DFT results

[DFT-HSE06] Cd2InVAs4 [I-4], substitutional titanium on the vanadium site, substituted fraction x = 1/4: substitution energy E_sub = -0.61 eV